Calculated properties

Ga2O3 (gallium oxide) (R-3, #148) by r2SCAN => magnetic moment 0.00 μB per atom